compound, case, method, remark, result
"vacancy-compensated Sr-doped Pca2₁ Hf0.75Zr0.25O2, Sr on 6.25% of cation sites and vacancies on 3.12% of O sites", "fully relaxed (zero stress), one Hf23Zr7Sr2O62 SQS realization, single ferroelectric domain, Voigt axes 1 ∥ long lattice vector and 3 ∥ P counted from fluorite", r2SCAN+rVV10, not checked against measurements, piezoelectric coefficient e33 -1.46 C/m2; piezoelectric coefficient e31 -1.26 C/m2; piezoelectric coefficient e32 -1.73 C/m2; piezoelectric coefficient e15 -0.26 C/m2; piezoelectric coefficient e24 0.51 C/m2
"Mg and Hf co-doped wurtzite Al0.75Sc0.25N (8.33% and 8.33% of cation sites, respectively)", "zero stress, one Al28Sc12Hf4Mg4N48 special quasirandom structure (SQS), single-domain", DFT (LDA), not checked against measurements, "piezoelectric coefficient e33 3.16 C/m2; piezoelectric coefficient e31 -0.84 C/m2; piezoelectric coefficient e15 -0.25 C/m2; effective piezoelectric stress coefficient e31,f of a clamped film -3.58 C/m2"
substoichiometric polar Pca2_1 HfO2 with uncompensated oxygen vacancies occupying 6.25% of the O sublattice, "zero stress, Hf32O60 supercell, single domain, axis 1 ∥ long axis, axis 3 ∥ P (fluorite reference)", DFT (LDA), not checked against measurements, piezoelectric coefficient e33 -2.23 C/m2; piezoelectric coefficient e31 -1.13 C/m2; piezoelectric coefficient e32 -1.44 C/m2; piezoelectric coefficient e15 -0.06 C/m2; piezoelectric coefficient e24 0.77 C/m2
wurtzite GaN doped with 33.3% Lu on the cation sites, "(0001)-oriented film at +1% biaxial strain, single Ga32Lu16N48 special quasirandom structure, monodomain", DFT-PBEsol, not checked against measurements, "piezoelectric coefficient e33 2.03 C/m2; piezoelectric coefficient e31 -0.54 C/m2; piezoelectric coefficient e15 -0.22 C/m2; effective piezoelectric stress coefficient e31,f of a clamped film -1.69 C/m2"
"vacancy-compensated Y-doped Pca2₁ ZrO2, Y on 12.5% of cation sites and vacancies on 3.12% of O sites", "one Zr28Y4O62 quasi-random supercell as a single-domain (111) film, equibiaxial strain of 0%, Voigt axes set with 1 on the long axis and 3 on the polarization vector counted from the fluorite structure", DFT (r2SCAN), not checked against measurements; a more distorted form of the stress-free polar phase is lower, piezoelectric coefficient e33 -0.74 C/m2; piezoelectric coefficient e31 -0.58 C/m2; piezoelectric coefficient e32 -1.15 C/m2; piezoelectric coefficient e15 -0.02 C/m2; piezoelectric coefficient e24 0.78 C/m2
"wurtzite AlN with Mg on 12.5% of the cation sites and Hf on 12.5% of the cation sites, with the dopants confined to every second basal plane", "stress-free, Al36Mg6Hf6N48 cell, single domain", r2SCAN+rVV10, not checked against measurements, "piezoelectric coefficient e33 1.76 C/m2; piezoelectric coefficient e31 -0.60 C/m2; piezoelectric coefficient e15 -0.35 C/m2; effective piezoelectric stress coefficient e31,f of a clamped film -1.32 C/m2"
"vacancy-compensated In-doped Pca2₁ ZrO2, In on 6.25% of cation sites and vacancies on 1.56% of O sites", "one Zr30In2O63 quasi-random supercell as a single-domain (001) film, equibiaxial strain of +2%, Voigt axes set with 1 on the long axis and 3 on the polarization vector counted from the fluorite structure", r2SCAN+rVV10, not checked against measurements, piezoelectric coefficient e33 -1.97 C/m2; piezoelectric coefficient e31 -2.72 C/m2; piezoelectric coefficient e32 -1.91 C/m2; piezoelectric coefficient e15 -0.41 C/m2; piezoelectric coefficient e24 0.56 C/m2
polar orthorhombic (Pca21) ZrO2 with Gd on 6.25% of the cation sites and compensating vacancies on 1.56% of the O sites, "(001) film at +1% biaxial strain, one quasi-random Zr30Gd2O63 cell, single domain, axis 1 the long one and 3 along the polarization as counted from fluorite", DFT (LDA), not checked against measurements, piezoelectric coefficient e33 -1.68 C/m2; piezoelectric coefficient e31 -0.71 C/m2; piezoelectric coefficient e32 -1.47 C/m2; piezoelectric coefficient e15 -0.07 C/m2; piezoelectric coefficient e24 0.82 C/m2
wurtzite AlN with Zr on 6.25% of the cation sites and compensating vacancies on 2.08% of the cation sites, "(0001) film at +2% biaxial strain, one quasi-random Al44Zr3N48 cell, single domain", DFT (LDA), not checked against measurements, "piezoelectric coefficient e33 2.71 C/m2; piezoelectric coefficient e31 -0.59 C/m2; piezoelectric coefficient e15 -0.19 C/m2; effective piezoelectric stress coefficient e31,f of a clamped film -1.86 C/m2"
"Ca and Zr co-doped wurtzite AlN (8.33% and 8.33% of cation sites, respectively)", "zero stress, one Al40Ca4Zr4N48 special quasirandom structure (SQS), single-domain", DFT-PBEsol, not checked against measurements, "piezoelectric coefficient e33 1.84 C/m2; piezoelectric coefficient e31 -0.69 C/m2; piezoelectric coefficient e15 -0.38 C/m2; effective piezoelectric stress coefficient e31,f of a clamped film -1.50 C/m2"
wurtzite AlN with Zn on 16.7% of the cation sites and Ti on 16.7% of the cation sites, "(0001) film at -3% biaxial strain, one quasi-random Al32Zn8Ti8N48 cell, single domain", DFT (LDA), not checked against measurements, "piezoelectric coefficient e33 1.00 C/m2; piezoelectric coefficient e31 -0.76 C/m2; piezoelectric coefficient e15 -0.48 C/m2; effective piezoelectric stress coefficient e31,f of a clamped film -1.13 C/m2"
polar orthorhombic Hf0.5Zr0.5O2 containing Si on 3.12% of cation sites and uncompensated V_O on 3.12% of O sites, "fully relaxed (zero stress), one Zr16Hf15SiO62 SQS realization, single ferroelectric domain, Voigt axes 1 ∥ long lattice vector and 3 ∥ P counted from fluorite", hybrid DFT (HSE06), not checked against measurements, piezoelectric coefficient e33 -1.13 C/m2; piezoelectric coefficient e31 -1.88 C/m2; piezoelectric coefficient e32 -1.74 C/m2; piezoelectric coefficient e15 -0.29 C/m2; piezoelectric coefficient e24 0.50 C/m2
polar orthorhombic ZrO2 containing Ge on 3.12% of cation sites and uncompensated V_O on 3.12% of O sites, "fully relaxed (zero stress), one Zr31GeO62 SQS realization, single ferroelectric domain, Voigt axes 1 ∥ long lattice vector and 3 ∥ P counted from fluorite", DFT (LDA), not checked against measurements, piezoelectric coefficient e33 -1.87 C/m2; piezoelectric coefficient e31 -1.20 C/m2; piezoelectric coefficient e32 -1.96 C/m2; piezoelectric coefficient e15 -0.16 C/m2; piezoelectric coefficient e24 0.75 C/m2
wurtzite GaN doped with 25% Sc on the cation sites, "(0001)-oriented film at -1% biaxial strain, single Ga36Sc12N48 special quasirandom structure, monodomain", DFT (r2SCAN), not checked against measurements, "piezoelectric coefficient e33 1.16 C/m2; piezoelectric coefficient e31 -0.55 C/m2; piezoelectric coefficient e15 -0.31 C/m2; effective piezoelectric stress coefficient e31,f of a clamped film -1.04 C/m2"
wurtzite AlN doped with 4.17% Y on the cation sites, "zero stress, one Al46Y2N48 special quasirandom structure (SQS), single-domain", DFT-PBEsol, not checked against measurements, "piezoelectric coefficient e33 1.67 C/m2; piezoelectric coefficient e31 -0.66 C/m2; piezoelectric coefficient e15 -0.37 C/m2; effective piezoelectric stress coefficient e31,f of a clamped film -1.23 C/m2"
polar orthorhombic (Pca21) HfO2 with Ce on 6.25% of the cation sites, "(001) film at +2% biaxial strain, one quasi-random Hf30Ce2O64 cell, single domain, axis 1 the long one and 3 along the polarization as counted from fluorite", r2SCAN+rVV10, not checked against measurements, piezoelectric coefficient e33 -2.13 C/m2; piezoelectric coefficient e31 -2.88 C/m2; piezoelectric coefficient e32 -1.81 C/m2; piezoelectric coefficient e15 -0.53 C/m2; piezoelectric coefficient e24 0.44 C/m2
wurtzite Zn0.67Mg0.33O with 4.17% of the anions replaced by S, "zero stress, one Zn32Mg16O46S2 special quasirandom structure (SQS), single-domain", r2SCAN+rVV10, not checked against measurements, "piezoelectric coefficient e33 1.45 C/m2; piezoelectric coefficient e31 -0.64 C/m2; piezoelectric coefficient e15 -0.47 C/m2; effective piezoelectric stress coefficient e31,f of a clamped film -1.44 C/m2"
wurtzite Al0.67Sc0.33N doped with 16.7% B on the cation sites, "(0001)-oriented film at -1% biaxial strain, single Al24Sc16B8N48 special quasirandom structure, monodomain", DFT (r2SCAN), not checked against measurements, "piezoelectric coefficient e33 2.00 C/m2; piezoelectric coefficient e31 -0.66 C/m2; piezoelectric coefficient e15 -0.25 C/m2; effective piezoelectric stress coefficient e31,f of a clamped film -1.74 C/m2"
wurtzite AlN with As on 8.33% of the anion sites, "stress-free, Al48N44As4 cell, single domain", DFT-PBEsol, not checked against measurements, "piezoelectric coefficient e33 1.44 C/m2; piezoelectric coefficient e31 -0.48 C/m2; piezoelectric coefficient e15 -0.32 C/m2; effective piezoelectric stress coefficient e31,f of a clamped film -0.87 C/m2"
"Be and Ti co-doped wurtzite AlN (12.5% and 12.5% of cation sites, respectively)", "zero stress, one Al36Be6Ti6N48 special quasirandom structure (SQS), single-domain", DFT (LDA), not checked against measurements, "piezoelectric coefficient e33 2.50 C/m2; piezoelectric coefficient e31 -0.68 C/m2; piezoelectric coefficient e15 -0.24 C/m2; effective piezoelectric stress coefficient e31,f of a clamped film -1.90 C/m2"
wurtzite Al0.67Sc0.33N doped with 16.7% Ga on the cation sites, "(0001)-oriented film at -2% biaxial strain, single Al24Sc16Ga8N48 special quasirandom structure, monodomain", DFT (r2SCAN), not checked against measurements, "piezoelectric coefficient e33 1.54 C/m2; piezoelectric coefficient e31 -0.72 C/m2; piezoelectric coefficient e15 -0.39 C/m2; effective piezoelectric stress coefficient e31,f of a clamped film -1.48 C/m2"
"Pca2₁ HfO2 with Ce on 12.5% of cation sites, the dopants filling neighbouring cation planes one after another along a", "zero stress, Hf28Ce4O64 supercell, single domain, axis 1 ∥ long axis, axis 3 ∥ P (fluorite reference)", DFT (LDA), not checked against measurements, piezoelectric coefficient e33 -1.94 C/m2; piezoelectric coefficient e31 -1.28 C/m2; piezoelectric coefficient e32 -1.59 C/m2; piezoelectric coefficient e15 -0.12 C/m2; piezoelectric coefficient e24 0.72 C/m2
wurtzite GaN doped with 50% Y on the cation sites, "zero stress, one Ga24Y24N48 special quasirandom structure (SQS), single-domain", DFT-PBEsol, not checked against measurements, "piezoelectric coefficient e33 2.60 C/m2; piezoelectric coefficient e31 -0.67 C/m2; piezoelectric coefficient e15 -0.21 C/m2; effective piezoelectric stress coefficient e31,f of a clamped film -2.54 C/m2"
wurtzite AlN with Mg on 16.7% of the cation sites and Ti on 16.7% of the cation sites, "(0001) film at -2% biaxial strain, one quasi-random Al32Mg8Ti8N48 cell, single domain", DFT (LDA), not checked against measurements, "piezoelectric coefficient e33 1.50 C/m2; piezoelectric coefficient e31 -0.73 C/m2; piezoelectric coefficient e15 -0.41 C/m2; effective piezoelectric stress coefficient e31,f of a clamped film -1.37 C/m2"